Calculated properties

non-crystalline Al$_{22.4}$Y$_{12.9}$Zr$_{3.9}$O$_{60.8}$; r2SCAN+rVV10 (remark: a learned potential made the glass); density: 4.137 g/cm³; Young's modulus: 123 GPa; mean coordination of the cations: 5.26; mean bond length: 2.041 Å; formation energy: -3.49 eV/atom
non-crystalline Al$_{20}$La$_{20}$O$_{60}$; r2SCAN+rVV10 (remark: a learned potential made the glass); density: 5.029 g/cm³; Young's modulus: 101 GPa; mean coordination of the cations: 5.62; mean bond length: 2.226 Å; formation energy: -3.50 eV/atom